{"formula": "Rb3KMg2Cl8", "sg": "P-3m1", "xc": "hybrid DFT (HSE06)", "calculated bandgap energy [eV]": 6.23}